Computed values

4H-copper [P6_3/mmc, No. 194] (+1.5% uniaxial strain along [11-20]) was studied in PBE (remark: doubtful: it includes the strain energy of another functional's geometry), where its E_strain equals -3.926 meV per atom.